Computed values

| Formula | Theory | Longitudinal elastic modulus (AMSET input) [GPa] |
|---|---|---|
| cubic cadmium indium sulfide | strained cells' stresses (r2SCAN+rVV10) | 109 |